When trigonal cesium bismuth cadmium iodide (CsBiCdI6) (P312) is calculated with r2SCAN+rVV10, the heat of formation is -0.83 eV/atom.
When monoclinic YAs3O9 (Cc) is calculated with r2SCAN meta-GGA, the heat of formation is -1.81 eV/atom.
We ran r2SCAN meta-GGA on tetragonal lithium copper chloride (Li6CuCl8) (I4/mmm) and found that its heat of formation is -1.79 eV/atom.
We ran r2SCAN meta-GGA on tetragonal Np2CuLiO2Se2 (P-4m2) and found that its heat of formation is -2.19 eV/atom.